- (2×1)-reconstructed Si(100) carrying one Br on every dimer atom, etch step (*Si)2(*SiBr)SiBr + F(g) → (*Si)2SiBrF + *SiBr• (F• breaking the Si-Si dimer bond), 1.18 nm² cell: r2SCAN+rVV10 (remark: other bonds change too) ZPE(product) − ZPE(separated reactants) 0.06 eV